{"compound": "trigonal GaAlNAs", "space_group": "P3m1, trigonal", "system": "pressure: 6 GPa", "method": "DFT-r2SCAN", "electron-phonon resistivity at 300 K [μΩ·cm]": 42.9}
{"compound": "tetragonal Mo4CuGa", "space_group": "I422, tetragonal", "system": "same cell size and shape as Ta4CuGa", "method": "DFT-PBEsol", "electron-phonon resistivity at 300 K [μΩ·cm]": 117.8}